DFT results

r2SCAN-L gives orthorhombic Hf$_{2}$InB$_{2}$ (space group #65) a volume of 15 Å³/atom.